| Compound | Symmetry | System | Method | Result |
|---|---|---|---|---|
| (100) F4Pd surface | Fdd2 | 6.9 Å film | MACE-MPA-0+D3(BJ) (machine-learned potential) | surface energy 0.57 J/m2 |
| Zr2S3 | R-3 | (11-20) surface, 6.1 Å film | LDA | density of states within about 0.2 eV of the Fermi level 0.397 states/eV per atom |
| Sb6Y5Zr | C2/m | neutral Zr antisite on the Y site (site 2 of 3), 36-atom cell | PBEsol | density of states within about 0.4 eV of the Fermi level 0.329 states/eV per atom |
| (100) Bi2Mg4N surface | I4/mmm | 6.5 Å film | PBEsol | surface energy 0.75 J/m2 |